According to r2SCAN+rVV10, Rb3Bi2Br9 [P21/c] has an electron band mass of 0.98 m0. According to r²SCAN, Er2Au [Pnma] has a CIELAB lightness of 77, an a* (CIELAB colour) of -2, a b* of 6 and a chroma (C*<sub>ab</sub>) of 7. According to r²SCAN, Au8ZnGe2 [C2/m] has an interband part of Im ε(ω) at a photon energy of 0.5 eV of 136, an interband part of Im ε(ω) at a photon energy of 0.75 eV of 86, an interband part of Im ε(ω) at a photon energy of 1 eV of 56, an interband part of Im ε(ω) at a photon energy of 1.25 eV of 42, an interband part of Im ε(ω) at a photon energy of 1.5 eV of 30 and an interband part of Im ε(ω) at a photon energy of 2 eV of 17. At the HSE06 level, ordered Hf<sub>0.5</sub>Ti<sub>0.5</sub>NBr [Pmm2, No. 25] shows a theoretical direct band gap of 2.06 eV, a bandgap calculated with spin–orbit coupling (SOC) of 2.06 eV and a theoretical direct band gap with SOC of 2.06 eV. According to r²SCAN, Na2Ag2US4 [C2/m, No. 12] has a distance to the convex hull of 42 meV/atom, an E<sub>coh</sub> of 3.94 eV atom⁻¹, a density ρ of 5.17 g/cc and a formation energy with SOC of -1.144 eV atom⁻¹. At the r²SCAN level, alluaudite-type NaCdIn<sub>2</sub>(PO<sub>4</sub>)<sub>3</sub> shows a theoretical band gap E<sub>g</sub> of 4.0 eV. According to r²SCAN, CsMoO<sub>2</sub>F<sub>3</sub> [Imma, No. 74] has a bandgap pressure coefficient α<sub>P</sub> of 16.1 meV/GPa, a theoretical volume deformation potential of the band gap a<sub>V</sub> of -0.36 eV, a theoretical change in the smallest direct energy gap per unit volumetric strain of -0.41 eV and an incompressibility K of 22.6 GPa. At the HSE06 level, K<sub>2</sub>FeTeO<sub>6</sub> [R-3m, No. 166] shows a theoretical direct band gap of 0.12 eV.